{"formula": "Co2Al5", "sg": "P63/mmc", "case": "temperature: 1600", "xc": "PET-MAD, by classical dynamics at 300 K", "linear thermal expansion at 300 K in dynamics under a universal potential [10⁻⁶/K]": 11.4}
{"formula": "Ba3ZrNb5O12", "sg": "No. 129", "xc": "r2SCAN", "shear modulus [GPa]": 111, "Young's modulus [GPa]": 277}
{"formula": "YScO3", "sg": "No. 73", "case": "interstitial F atom (F_i)", "xc": "the study of a defect (r2SCAN, against HSE06's band edges)", "defect's formation energy in mid-gap, under the growth that favours it [eV]": 0.19, "mid-gap cost of interstitial F from its element [eV]": -3.30}
{"formula": "K6PtSb2 (10-11) surface", "sg": "No. 166", "xc": "r2SCAN+rVV10", "surface energy [J/m2]": 0.30}